Calculated properties

Crystal & System & Method & Remark & Result \\
\hline
the aqueous cleavage of the Si-H bond of Si(GeH3)(OH)2-H (a cluster model of SiGe) by water & 3 further explicit waters, in pure water, associative path & ωB97M-V/C-PCM//B3LYP-D4 & this method missed its lab check & Gibbs free energy of association of the separated reactants into the reactant complex at 25 °C 10.4 kJ/mol; ΔG(INT) vs. separated reactants (adduct, 25 °C) 92.5 kJ/mol; relative Gibbs energy of TS2 (Si-H cleavage and H transfer, 25 °C, separated reactants = 0) 102.1 kJ/mol; ΔG_PC relative to isolated reactants (T = 25 °C) -73.7 kJ/mol \\
acid hydrolysis of the Si-O bond in the silicon oxynitride cluster model Si(OSiH₃)₂(NH₂)-OSiH₃ by aqueous H₃O⁺ & 3 added explicit waters, c(etchant) = 1 mol/L, along the associative path & ωB97M-V/C-PCM//B3LYP-D4 & this method missed its lab check & Gibbs free energy of association of the separated reactants into the reactant complex at 25 °C 4.1 kJ/mol; free energy of the Si–O bond-forming transition state TS1 relative to the isolated reactants at 25 °C 7.2 kJ/mol; free-energy difference at 25 °C (first intermediate, an adduct, minus separated reactants) 0.0 kJ/mol; ΔG of TS2 vs. separated reactants (H transfer, 25 °C) 13.9 kJ/mol; relative free energy at 25 °C of the adduct formed as the second intermediate, with the sum of the isolated reactants set to zero 18.2 kJ/mol; G_rel of the 3rd intermediate (adduct, T = 25 °C, zero at isolated reactants) 17.0 kJ/mol \\
Si-N cleavage by F⁻(aq) + NH₄⁺(aq) in Si(NH₂)₃-N(SiH₃)₂ (SiN cluster model) & with 3 extra water molecules treated explicitly, 1 mol L⁻¹ preassembled etchant, via an associative pathway & r²SCAN-D4/SMD//B3LYP-D4 & this method missed its lab check & Gibbs free energy of association of the separated reactants into the reactant complex at 25 °C 15.5 kJ/mol; ΔG at 25 °C from the separated reactants to the first transition state (Si–O bond formation with hydrogen transfer) 54.2 kJ/mol; free-energy difference at 25 °C (first intermediate, an adduct, minus separated reactants) -1.3 kJ/mol; ΔG of TS2 vs. separated reactants (H transfer, 25 °C) 3.1 kJ/mol; relative free energy at 25 °C of the adduct formed as the second intermediate, with the sum of the isolated reactants set to zero -22.8 kJ/mol; TS3 free energy referenced to the free reactants (Si-F bond making, 25 °C) 20.3 kJ/mol \\
aqueous cleavage of the Si-O bond of Si(CH3)2-O in the ring Si(CH3)2O(SiH2O)2 (a cluster model of a low-k organosilicate) by water & in neat water with 3 additional explicit waters, direct route without adduct formation & r²SCAN-D4/SMD//B3LYP-D4 & this method missed its lab check & Gibbs free energy of association of the separated reactants into the reactant complex at 25 °C 23.6 kJ/mol; activation free energy with respect to the isolated reactants at 25 °C (Si–O scission with new Si–O bond formation and 4 H transfers) 120.6 kJ/mol; ΔG_PC relative to isolated reactants (T = 25 °C) 4.5 kJ/mol \\
the aqueous cleavage of the Si-N bond of Si(OH)3-N(SiH3)2 (a cluster model of silicon nitride) by F⁻ with NH4⁺ & 3 further explicit waters, etchant at 1 mol/L, its parts already together, associative path & ωB97M-V/C-PCM//B3LYP-D4 & this method missed its lab check & Gibbs free energy of association of the separated reactants into the reactant complex at 25 °C 10.0 kJ/mol; free energy of the Si–F bond-forming transition state TS1 relative to the isolated reactants at 25 °C 42.4 kJ/mol; free-energy difference at 25 °C (first intermediate, an adduct, minus separated reactants) 14.7 kJ/mol; ΔG of TS2 vs. separated reactants (H transfer, 25 °C) 53.8 kJ/mol; relative free energy at 25 °C of the adduct formed as the second intermediate, with the sum of the isolated reactants set to zero 34.0 kJ/mol; relative Gibbs energy of TS3 (Si-N scission and H transfer, 25 °C, separated reactants = 0) 38.3 kJ/mol \\
wet chemical oxidation of the Si-Si bond of Si(SiH₃)₂(OH)-SiH₃ (Si cluster model) with aqueous H₂SO₅ & 3 additional explicit water molecules, 1 M preassociated etchant, stepwise oxidation & LC-ωPBE-D3(BJ)/SMD//B3LYP-D4 & this method missed its lab check & Gibbs free energy of association of the separated reactants into the reactant complex at 25 °C 13.0 kJ/mol; ΔG at 25 °C from the separated reactants to the first transition state (Si–O bond formation with hydrogen transfer) 80.1 kJ/mol; ΔG(INT) vs. separated reactants (adduct, 25 °C) 80.2 kJ/mol; TS2 free energy relative to the sum of the isolated reactants (Si-O forms as Si-Si and O-O break with H transfer, T = 25 °C) 105.8 kJ/mol; ΔG_PC relative to isolated reactants (T = 25 °C) -504.1 kJ/mol \\
aqueous cleavage of the Si-O bond of Si(CH3)3-OSi(OH)3 (a cluster model of a silylated oxide or low-k film) by acetic acid & 3 added explicit waters, c(etchant) = 1 mol/L, along the associative path & r²SCAN-D4/SMD//B3LYP-D4 & this method missed its lab check & Gibbs free energy of association of the separated reactants into the reactant complex at 25 °C 8.2 kJ/mol; Gibbs energy change at 25 °C on going from the separated reactants to transition state 1 (Si-O formation accompanied by 2 H transfers) 115.4 kJ/mol; ΔG(INT) vs. separated reactants (adduct, 25 °C) 109.7 kJ/mol; Gibbs energy of the Si–O cleavage/H-transfer transition state TS2 at 25 °C relative to the reactants at infinite separation 110.4 kJ/mol; ΔG_PC relative to isolated reactants (T = 25 °C) 37.5 kJ/mol \\
reaction Sn(CH₃)(OH)₂-OSn(OH)₂CH₃ + HBr (aqueous Sn–O cleavage, tin-oxo resist cluster model) & route starting with metal binding of the new group, in 1 M pre-associated etchant with 3 extra explicit solvent waters & PBE0-D3(BJ)/SMD//B3LYP-D4 & this method missed its lab check; includes the metal's uptake of water; the metal may hold too few waters; forms with a further bridge, which can be much lower, were left out & Gibbs free energy of association of the separated reactants into the reactant complex at 25 °C -38.7 kJ/mol; free energy of the Sn–Br bond-forming transition state TS1 relative to the isolated reactants at 25 °C -16.1 kJ/mol; Gibbs free energy of the intermediate (bond intact, new non-water ligand on the metal) relative to the separated reactants at 25 °C -57.4 kJ/mol; ΔG_PC relative to isolated reactants (T = 25 °C) -40.3 kJ/mol \\
scission of the In-N bond in [In(OH)₃-NH₂]⁻ (a model cluster for InN in alkaline media) by HF₂⁻ in aqueous solution & pathway with the entering group first bound to the metal, at 1 M etchant with 3 more explicit waters & PBE0-D3(BJ)/SMD//B3LYP-D4 & this method missed its lab check; continuum solvation is poor at so high a charge; includes the metal's uptake of water; the metal may hold too few waters & Gibbs free energy of association of the separated reactants into the reactant complex at 25 °C -40.9 kJ/mol; free energy of the In–F bond-forming transition state TS1 relative to the isolated reactants at 25 °C -29.8 kJ/mol; ΔG for forming the first intermediate, with the bond unbroken and a new non-water ligand on the metal, from the separate reactants at 25 °C -58.0 kJ/mol; G_rel(TS2) at 25 °C (In–F bond making, isolated reactants = 0) -44.7 kJ/mol; Gibbs energy of the 2nd intermediate with respect to the infinitely separated reactants at 25 °C (bond retained, new group other than water coordinated to the metal) -58.0 kJ/mol; ΔG‡ for In-N bond cleavage via TS3 measured from the separated reactants at 25 °C -29.5 kJ/mol \\
the aqueous cleavage of the Si-O bond of Si(OH)2-O in the ring Si(OH)2O(Si(OH)2O)2 (a cluster model of strained SiO2) by acid hydrolysis with H3O⁺ & 3 further explicit waters, etchant at 1 mol/L, associative path & LC-ωPBE-D3(BJ)/SMD//B3LYP-D4 & this method missed its lab check; probably too high, as the hydronium must stay beside the bond & Gibbs free energy of association of the separated reactants into the reactant complex at 25 °C 25.5 kJ/mol; free energy of the Si–O bond-forming transition state TS1 relative to the isolated reactants at 25 °C 77.0 kJ/mol; free-energy difference at 25 °C (first intermediate, an adduct, minus separated reactants) 67.3 kJ/mol; ΔG of TS2 vs. separated reactants (H transfer, 25 °C) 86.1 kJ/mol; relative free energy at 25 °C of the adduct formed as the second intermediate, with the sum of the isolated reactants set to zero 88.8 kJ/mol; relative Gibbs energy of TS3 (Si-O scission and H transfer, 25 °C, separated reactants = 0) 94.5 kJ/mol \\
the aqueous cleavage of the Si-N bond of Si(OH)3-N(SiH3)2 (a cluster model of silicon nitride) by HF2⁻ & 3 further explicit waters, etchant at 1 mol/L, associative path & PBE0-D3(BJ)/SMD//B3LYP-D4 & this method missed its lab check & Gibbs free energy of association of the separated reactants into the reactant complex at 25 °C 6.5 kJ/mol; free energy of the Si–F bond-forming transition state TS1 relative to the isolated reactants at 25 °C 57.4 kJ/mol; free-energy difference at 25 °C (first intermediate, an adduct, minus separated reactants) 33.3 kJ/mol; ΔG of TS2 vs. separated reactants (H transfer, 25 °C) 65.4 kJ/mol; relative free energy at 25 °C of the adduct formed as the second intermediate, with the sum of the isolated reactants set to zero 28.5 kJ/mol; ΔG‡ for Si-N bond cleavage via TS3 measured from the separated reactants at 25 °C 31.5 kJ/mol \\
Si–N bond cleavage by aqueous HF₂⁻ in the silicon nitride cluster model Si(NH₂)₂F-NHSiH₃ & 2 added explicit waters, c(etchant) = 1 mol/L, along the associative path & DLPNO-CCSD(T)/CBS//B3LYP-D4 plus ωB97M-V/SMD solvation & this method missed its lab check & Gibbs free energy of association of the separated reactants into the reactant complex at 25 °C 24.0 kJ/mol; free energy of the Si–F bond-forming transition state TS1 relative to the isolated reactants at 25 °C 50.4 kJ/mol; free-energy difference at 25 °C (first intermediate, an adduct, minus separated reactants) 12.5 kJ/mol; G(TS2, 2 H transfers) − G(separated reactants) at 25 °C 14.4 kJ/mol; relative free energy at 25 °C of the adduct formed as the second intermediate, with the sum of the isolated reactants set to zero -30.6 kJ/mol; TS3 free energy referenced to the free reactants (Si-F bond making, 25 °C) 30.4 kJ/mol \\
H₃PO₄-promoted Si–N hydrolysis of the silicon nitride model cluster Si(NH₂)₃-NHSi(OH)₃ in water & 3 added explicit waters, c(etchant) = 1 mol/L, along the associative path & ωB97M-V/C-PCM//B3LYP-D4 & this method missed its lab check & Gibbs free energy of association of the separated reactants into the reactant complex at 25 °C -15.8 kJ/mol; free energy of the Si–O bond-forming transition state TS1 relative to the isolated reactants at 25 °C 8.8 kJ/mol; free-energy difference at 25 °C (first intermediate, an adduct, minus separated reactants) -25.8 kJ/mol; relative free energy at 25 °C of the adduct formed as the second intermediate, with the sum of the isolated reactants set to zero -67.6 kJ/mol; ΔG(TS3, 2 H transfers) vs. separated reactants at 25 °C -11.1 kJ/mol; G_rel of the 3rd intermediate (adduct, T = 25 °C, zero at isolated reactants) -37.7 kJ/mol \\
wet-etch step in which H₃PO₄ in water breaks the Si-N bond of the SiCN cluster model Si(CH₂SiH₃)(OH)₂-NHSiH₃ & 3 added explicit waters, c(etchant) = 1 mol/L, along the associative path & ωB97M-V/SMD//B3LYP-D4 & this method missed its lab check & Gibbs free energy of association of the separated reactants into the reactant complex at 25 °C 23.1 kJ/mol; free energy of the Si–O bond-forming transition state TS1 relative to the isolated reactants at 25 °C 39.3 kJ/mol; ΔG(INT) vs. separated reactants (adduct, 25 °C) 15.5 kJ/mol; Gibbs energy at 25 °C of the second transition state, where the silicon–nitrogen bond breaks, referenced to infinitely separated reactants 15.8 kJ/mol; ΔG_PC relative to isolated reactants (T = 25 °C) -35.9 kJ/mol \\
rupture of the Sn–N bond of Sn(OH)₃-NHSn(OH)₃ (a molecular model of the oxidised surface of tin nitride) by the OH⁻ anion in water & with 3 extra water molecules treated explicitly, 1 mol L⁻¹ etchant, via hydrolysis & PBE0-D3(BJ)/SMD//B3LYP-D4 & this method missed its lab check; includes the metal's uptake of water; the metal may hold too few waters; forms with a further bridge, which can be much lower, were left out & Gibbs free energy of association of the separated reactants into the reactant complex at 25 °C -121.3 kJ/mol; G(TS) − ΣG(isolated reactants) for Sn–N bond cleavage at 25 °C -70.7 kJ/mol; ΔG_PC relative to isolated reactants (T = 25 °C) -120.8 kJ/mol \\
aqueous oxidation of the Si-Si bond of SiH2(OH)-SiH2BH3⁻ (a cluster model of boron-doped silicon) by HO2⁻ & microsolvated by 3 additional H2O, c(etchant) = 1 mol/L, oxidation in multiple steps & ωB97M-V/C-PCM//B3LYP-D4 & this method missed its lab check; continuum solvation is poor at so high a charge & Gibbs free energy of association of the separated reactants into the reactant complex at 25 °C 0.6 kJ/mol; free energy of the Si–O bond-forming transition state TS1 relative to the isolated reactants at 25 °C 28.5 kJ/mol; ΔG(INT) vs. separated reactants (adduct, 25 °C) 17.7 kJ/mol; TS2 free energy relative to the sum of the isolated reactants (Si-O forms as Si-Si and O-O break with H transfer, T = 25 °C) 49.8 kJ/mol; ΔG_PC relative to isolated reactants (T = 25 °C) -533.8 kJ/mol \\
the aqueous cleavage of the Si-Si bond of Si(BH3⁻)(SiH3)(OH)-SiH3 (a cluster model of silicon with boron) by HF2⁻ & 3 further explicit waters, etchant at 1 mol/L, direct path with no adduct & ωB97M-V/SMD//B3LYP-D4 & this method missed its lab check; continuum solvation is poor at so high a charge & Gibbs free energy of association of the separated reactants into the reactant complex at 25 °C 22.3 kJ/mol; free energy ΔG at 25 °C of the first activated complex, in which Si-F forms as Si-Si breaks, taking the separated reactants as zero 83.7 kJ/mol; ΔG(separated reactants → intermediate) at 25 °C, with the bond cleaved and a new substituent on the central atom 56.9 kJ/mol; G(TS2, 3 H transfers) − G(separated reactants) at 25 °C 62.3 kJ/mol; ΔG_PC relative to isolated reactants (T = 25 °C) -77.6 kJ/mol \\
Si-F hydrolysis of Si(OSiH₃)₃-F (fluorinated SiO₂ cluster model, aqueous, HF-assisted) & 3 added explicit waters, c(etchant) = 1 mol/L, along the associative path & ωB97M-V/C-PCM//B3LYP-D4 & this method missed its lab check & Gibbs free energy of association of the separated reactants into the reactant complex at 25 °C 37.5 kJ/mol; ΔG(INT) vs. separated reactants (adduct, 25 °C) 81.2 kJ/mol; Gibbs energy at 25 °C of the second transition state, where the silicon–fluorine bond breaks, referenced to infinitely separated reactants 94.4 kJ/mol; ΔG_PC relative to isolated reactants (T = 25 °C) 50.8 kJ/mol \\
oxidation of the Ge–H bond in the Ge cluster model GeH(GeH₃)₂-H by H₂SO₅ in aqueous solution & one-step oxidation mechanism, with 3 additional explicit waters, etchant as a preformed complex at 1 M & PBE0-D3(BJ)/SMD//B3LYP-D4 & this method missed its lab check & Gibbs free energy of association of the separated reactants into the reactant complex at 25 °C 24.0 kJ/mol; Gibbs energy of activation Δ‡G at 25 °C referenced to the separated reactants (Ge–O and H–O bond making, Ge–H and O–O bond breaking) 90.5 kJ/mol; ΔG_PC relative to isolated reactants (T = 25 °C) -367.6 kJ/mol \\
Ge–O cleavage reaction of GeH₃-OH with HF₂⁻ (solvent: water) & 3 added explicit waters, c(etchant) = 1 mol/L, along the associative path & r²SCAN-D4/SMD//B3LYP-D4 & this method missed its lab check & Gibbs free energy of association of the separated reactants into the reactant complex at 25 °C 13.4 kJ/mol; ΔG(INT) vs. separated reactants (adduct, 25 °C) 18.6 kJ/mol; ΔG_PC relative to isolated reactants (T = 25 °C) 7.9 kJ/mol \\
the aqueous cleavage of the Ge-Ge bond of Ge(GeH3)3-GeH3 (a cluster model of germanium) by F⁻ & 3 further explicit waters, etchant at 1 mol/L, direct path with no adduct & ωB97M-V/SMD//B3LYP-D4 & this method missed its lab check & Gibbs free energy of association of the separated reactants into the reactant complex at 25 °C 33.3 kJ/mol; ΔG(separated reactants → intermediate) at 25 °C, with the bond cleaved and a new substituent on the central atom 144.0 kJ/mol; ΔG_TS2 (Ge-O bond forming + H transfer, T = 25 °C, relative to the free reactants) 169.9 kJ/mol; ΔG_PC relative to isolated reactants (T = 25 °C) 82.6 kJ/mol \\
wet-etch step in which HF in water breaks the Ge-O bond of the GeO₂ cluster model Ge(OH)₃-OGeH₃ & 3 added explicit waters, c(etchant) = 1 mol/L, along the associative path & ωB97M-V/SMD//B3LYP-D4 & this method missed its lab check & Gibbs free energy of association of the separated reactants into the reactant complex at 25 °C 19.3 kJ/mol; Gibbs energy change at 25 °C on going from the separated reactants to transition state 1 (Ge-F formation accompanied by 2 H transfers) 43.2 kJ/mol; free-energy difference at 25 °C (first intermediate, an adduct, minus separated reactants) 20.8 kJ/mol; relative free energy at 25 °C of the adduct formed as the second intermediate, with the sum of the isolated reactants set to zero 7.5 kJ/mol; ΔG‡ for Ge-O bond cleavage via TS3 measured from the separated reactants at 25 °C 23.7 kJ/mol; ΔG_PC relative to isolated reactants (T = 25 °C) 19.1 kJ/mol \\
aqueous cleavage of the Si-Si bond of SiH2(OH)-SiH2PH2 (a cluster model of phosphorus-doped silicon) by HF & 3 added explicit waters, c(etchant) = 1 mol/L, along the associative path & r²SCAN-D4/SMD//B3LYP-D4 & this method missed its lab check & Gibbs free energy of association of the separated reactants into the reactant complex at 25 °C 20.2 kJ/mol; ΔG at 25 °C from the separated reactants to the first transition state (Si–F bond formation with hydrogen transfer) 57.0 kJ/mol; ΔG(INT) vs. separated reactants (adduct, 25 °C) 47.0 kJ/mol; G(TS2) − G(separated reactants) for Si–Si breaking with 2 H transfers at 25 °C 83.4 kJ/mol; ΔG_PC relative to isolated reactants (T = 25 °C) -86.5 kJ/mol \\
the aqueous cleavage of the Ga-As bond of Ga(OH)2(H2O)-AsH2 (a cluster model of GaAs) by HF & 3 further explicit waters, etchant at 1 mol/L, a path on which the metal first binds the new group & DLPNO-CCSD(T)/CBS//B3LYP-D4 plus ωB97M-V/SMD solvation & this method missed its lab check; includes the metal's uptake of water; the metal may hold too few waters & Gibbs free energy of association of the separated reactants into the reactant complex at 25 °C 3.1 kJ/mol; free energy of the Ga–F bond-forming transition state TS1 relative to the isolated reactants at 25 °C 46.6 kJ/mol; ΔG for forming the first intermediate, with the bond unbroken and a new non-water ligand on the metal, from the separate reactants at 25 °C -21.5 kJ/mol; ΔG of TS2 vs. separated reactants (H transfer, 25 °C) 65.1 kJ/mol; Gibbs energy of the 2nd intermediate with respect to the infinitely separated reactants at 25 °C (bond retained, new group other than water coordinated to the metal) 14.2 kJ/mol; ΔG‡ for Ga-As bond cleavage via TS3 measured from the separated reactants at 25 °C 12.4 kJ/mol \\
aqueous cleavage of the Si-H bond of Si(OSiH3)(SiH3)(OH)-H (a cluster model of silicon with oxygen) by HF & 3 added explicit waters, c(etchant) = 1 mol/L, along the associative path & PBE0-D3(BJ)/SMD//B3LYP-D4 & this method missed its lab check & Gibbs free energy of association of the separated reactants into the reactant complex at 25 °C 15.6 kJ/mol; Gibbs energy change at 25 °C on going from the separated reactants to transition state 1 (Si-F formation accompanied by 3 H transfers) 56.7 kJ/mol; ΔG(INT) vs. separated reactants (adduct, 25 °C) 24.0 kJ/mol; free energy of the second transition state (Si–H bond breaking with 3 hydrogen transfers) with respect to the isolated reactants at 25 °C 65.5 kJ/mol; ΔG_PC relative to isolated reactants (T = 25 °C) -78.4 kJ/mol \\
aqueous cleavage of the Si-F bond of Si(OSiH3)2(OH)-F (a cluster model of fluorinated SiO2) by acid hydrolysis with H3O⁺ & 3 added explicit waters, c(etchant) = 1 mol/L, along the associative path & r²SCAN-D4/SMD//B3LYP-D4 & this method missed its lab check; probably too high, as the hydronium must stay beside the bond & Gibbs free energy of association of the separated reactants into the reactant complex at 25 °C 31.4 kJ/mol; free energy of the Si–O bond-forming transition state TS1 relative to the isolated reactants at 25 °C 65.6 kJ/mol; ΔG(INT) vs. separated reactants (adduct, 25 °C) 60.5 kJ/mol; Gibbs energy of the Si–F cleavage/H-transfer transition state TS2 at 25 °C relative to the reactants at infinite separation 86.6 kJ/mol; ΔG_PC relative to isolated reactants (T = 25 °C) 57.6 kJ/mol \\
wet-etch step in which HF in water breaks the Ga-Sb bond of the GaSb cluster model GaCl₂(H₂O)-SbH₂ & pathway with the entering group first bound to the metal, at 1 M etchant with 3 more explicit waters & LC-ωPBE-D3(BJ)/SMD//B3LYP-D4 & this method missed its lab check; includes the metal's uptake of water; the metal may hold too few waters & Gibbs free energy of association of the separated reactants into the reactant complex at 25 °C 2.6 kJ/mol; ΔG at 25 °C from the separated reactants to the first transition state (Ga–F bond formation with hydrogen transfer) 35.6 kJ/mol; ΔG for forming the first intermediate, with the bond unbroken and a new non-water ligand on the metal, from the separate reactants at 25 °C 1.7 kJ/mol; ΔG of TS2 vs. separated reactants (H transfer, 25 °C) 62.8 kJ/mol; Gibbs energy of the 2nd intermediate with respect to the infinitely separated reactants at 25 °C (bond retained, new group other than water coordinated to the metal) 32.5 kJ/mol; ΔG‡ for Ga-Sb bond cleavage via TS3 measured from the separated reactants at 25 °C 42.1 kJ/mol \\
the aqueous cleavage of the Si-O bond of SiF3-OSiH3 (a cluster model of SiO2) by H2PO4⁻ & 3 further explicit waters, etchant at 1 mol/L, associative path & ωB97M-V/C-PCM//B3LYP-D4 & this method missed its lab check & Gibbs free energy of association of the separated reactants into the reactant complex at 25 °C 27.4 kJ/mol; free-energy difference at 25 °C (first intermediate, an adduct, minus separated reactants) -25.4 kJ/mol; G_rel(TS2) at 25 °C (Si–O bond making, isolated reactants = 0) -5.2 kJ/mol; relative free energy at 25 °C of the adduct formed as the second intermediate, with the sum of the isolated reactants set to zero -23.9 kJ/mol; ΔG(TS3, 2 H transfers) vs. separated reactants at 25 °C 3.0 kJ/mol; G_rel of the 3rd intermediate (adduct, T = 25 °C, zero at isolated reactants) -9.5 kJ/mol \\
hydrolysis of the Si–O bond of Si(OH)F₂-OH in aqueous solution & extra explicit H2O: 3, medium: pure water, mechanism: associative & DLPNO-CCSD(T)/CBS//B3LYP-D4 plus ωB97M-V/SMD solvation & this method missed its lab check & Gibbs free energy of association of the separated reactants into the reactant complex at 25 °C 8.8 kJ/mol; free energy of the Si–O bond-forming transition state TS1 relative to the isolated reactants at 25 °C 28.6 kJ/mol; ΔG(INT) vs. separated reactants (adduct, 25 °C) 22.2 kJ/mol; G(TS2) − ΣG(isolated reactants) for Si–O bond breaking with 2 H transfers at 25 °C 77.6 kJ/mol; ΔG_PC relative to isolated reactants (T = 25 °C) 8.6 kJ/mol \\
germanium–hydrogen bond cleavage by HCl in aqueous media for germanium modeled as a GeH(GeH₃)₂–H cluster & adduct-free direct pathway, 1 M etchant as a preformed complex, 3 added explicit waters & PBE0-D3(BJ)/SMD//B3LYP-D4 & this method missed its lab check & Gibbs free energy of association of the separated reactants into the reactant complex at 25 °C 27.0 kJ/mol; G(TS) − ΣG(isolated reactants) at 25 °C for Ge–Cl formation and Ge–H scission with transfer of 2 H 112.7 kJ/mol; ΔG_PC relative to isolated reactants (T = 25 °C) 6.4 kJ/mol \\
reaction SiH(SiH₃)F-SiH₃ + H2O (Si-Si cleavage, aqueous, Si cluster model) & extra explicit H2O: 3, medium: pure water, mechanism: associative & ωB97M-V/SMD//B3LYP-D4 & this method missed its lab check & Gibbs free energy of association of the separated reactants into the reactant complex at 25 °C 15.7 kJ/mol; ΔG(INT) vs. separated reactants (adduct, 25 °C) 71.5 kJ/mol; G(TS2) − G(separated reactants) for Si–Si breaking with 2 H transfers at 25 °C 91.3 kJ/mol; ΔG_PC relative to isolated reactants (T = 25 °C) -84.7 kJ/mol \\
the aqueous cleavage of the B-N bond of B(OH)2-NHSiH3 (a cluster model of SiBN) by HF with H3O⁺ & 3 further explicit waters, etchant at 1 mol/L, its parts already together, associative path & DLPNO-CCSD(T)/CBS//B3LYP-D4 plus ωB97M-V/SMD solvation & this method missed its lab check & Gibbs free energy of association of the separated reactants into the reactant complex at 25 °C 25.7 kJ/mol; ΔG at 25 °C from the separated reactants to the first transition state (B–F bond formation with hydrogen transfer) 38.2 kJ/mol; ΔG(INT) vs. separated reactants (adduct, 25 °C) -17.2 kJ/mol; Gibbs energy at 25 °C of the second transition state, where the boron–nitrogen bond breaks, referenced to infinitely separated reactants 10.2 kJ/mol; ΔG_PC relative to isolated reactants (T = 25 °C) -41.2 kJ/mol \\